Computed values

[r²SCAN with HSE06 band edges] monoclinic WO3 (P21/c), Sb on W's site, site 4e at 0.03 0.03 0.28: free-to-bound emission linewidth at 300 K (electron capture in charge state 0) = 0.66 eV
[r²SCAN with HSE06 band edges] LiTa3O8 (C2/c), W on Ta's site, site 8f at 0.24 0.09 0.75: emission bandwidth at 300 K for hole capture by a center of charge 0 = 0.72 eV